Computed values

compound & space group & functional & result \\
\hline
CsRb2InBr2Cl2 & P2/m, No. 10 & r²SCAN & average nearest-neighbor distance around Br (CN = 6) 3.417 angstrom; average nearest-neighbor distance around Cl (CN = 6) 3.416 angstrom \\
K2NaI2Br & Immm, No. 71 & HSE06 & average nearest-neighbor distance around Br (CN = 6) 3.341 angstrom \\